Simulation summary

PBEsol ΔSCF on r2SCAN+rVV10 geometries gives a surface Cu atom (bonded to H and O; 1.0 Å below the adsorbate-free surface's top heavy atom; one of 2 alike) beside reacted SiH4 (split into SiH3 (on Cu and O) and H (on Cu)) on bare (111) face of Cu2O (surface coverage 0.81 nm⁻²) (remark: its lab check passed, but had no case like this; another termination may be more stable; the surface is metastable, as it has a lower form; includes a rearrangement of the slab; other products may be lower; less sure for a transition metal in a compound) a Cu 2p3/2 binding energy shift relative to the substrate peak of 0.40 eV.